r2SCAN gives Mn2Ni3Si3 [P21/m] a magnetic moment per atom of 0.8 μB/atom.

r2SCAN+rVV10 predicts that GeSb2S7 [No. 185] has a magnetic moment per atom of 0.0 μB/atom.

r2SCAN+rVV10 predicts that Fe2NbIn [Fm-3m] has a magnetic moment per atom of 0.0 μB/atom.

r2SCAN+rVV10 gives Ga2TeS [No. 186] a magnetic moment per atom of 0.0 μB/atom.

r2SCAN+rVV10 predicts that In2FeSe3S [No. 166] has a magnetic moment per atom of 0.0 μB/atom.

r2SCAN+rVV10 gives zirconium vanadium telluride (ZrVTe4) [No. 11] a magnetic moment per atom of 0.0 μB/atom.

r2SCAN+rVV10 predicts that ZrErSbO5 [No. 54] (remark: 4f moments left out) has a magnetic moment per atom of 0.0 μB/atom.

PBEsol predicts that Sr2CoPdAs2 [P-6m2] has a magnetic moment per atom of 0.0 μB/atom.

r2SCAN+U gives zinc iron gallium oxide (Zn6FeGaO9) [No. 194] a magnetic moment per atom of 0.0 μB/atom.

r2SCAN+U gives TiRhCuAgO4 [No. 6] a magnetic moment per atom of 0.0 μB/atom.

r2SCAN+U gives manganese hafnium fluoride (Mn2HfF12) [No. 148] (remark: the magnetic order is undecided) a magnetic moment per atom of 0.4 μB/atom.

r2SCAN predicts that Li2Ti5Se8 [Cm] has a magnetic moment per atom of 0.0 μB/atom.

r2SCAN+rVV10 gives BiSbS [No. 59] a magnetic moment per atom of 0.0 μB/atom.

r2SCAN+rVV10 predicts that AuZn2SbO6 [No. 24] has a magnetic moment per atom of 0.0 μB/atom.

r2SCAN gives silver vanadium oxide (Ag3VO4) [No. 160] a magnetic moment per atom of 0.0 μB/atom.

r2SCAN+rVV10 gives RhAg2SiSe5 [No. 12] a magnetic moment per atom of 0.0 μB/atom.

r2SCAN predicts that strontium molybdenum oxide (SrMo2O7) [No. 40] has a magnetic moment per atom of 0.0 μB/atom.

r2SCAN+rVV10 predicts that Ta2NiO4Se2 [C2/m] has a magnetic moment per atom of 0.0 μB/atom.

r2SCAN gives MnFe2Pd intermetallic [No. 71] a magnetic moment per atom of 2.5 μB/atom.

r2SCAN predicts that ScSiH [No. 63] has a magnetic moment per atom of 0.0 μB/atom.

r2SCAN gives manganese boride (MnB3) [No. 12] a magnetic moment per atom of 0.0 μB/atom.

r2SCAN gives beryllium boride (BeB2) [No. 194] a magnetic moment per atom of 0.0 μB/atom.

r2SCAN gives nickel copper carbide (Ni2CuC2) [No. 164] (remark: the magnetic order is undecided) a magnetic moment per atom of 0.3 μB/atom.

r2SCAN gives BiGaO3 [Amm2] a magnetic moment per atom of 0.0 μB/atom.

r2SCAN gives molybdenum silicide (MoSi3) [No. 51] a magnetic moment per atom of 0.0 μB/atom.

r2SCAN predicts that zinc aluminum silicide (ZnAl2Si2) [No. 63] has a magnetic moment per atom of 0.0 μB/atom.

r2SCAN predicts that magnesium tantalum oxide (MgTaO) [No. 8] has a magnetic moment per atom of 0.0 μB/atom.

r2SCAN gives Li3ScNi2 intermetallic [No. 227] a magnetic moment per atom of 0.0 μB/atom.

r2SCAN predicts that HfMo2Mn intermetallic [No. 1] (remark: the magnetic order is undecided) has a magnetic moment per atom of 0.0 μB/atom.

r2SCAN+U gives lithium manganese chromium oxide (LiMnCrO4) [No. 152] a magnetic moment per atom of 0.0 μB/atom.

r2SCAN predicts that SnGeP4 [No. 55] has a magnetic moment per atom of 0.0 μB/atom.

B3LYP gives magnesium tantalum nitride (Mg2TaN3) [No. 12] a magnetic moment per atom of 0.0 μB/atom.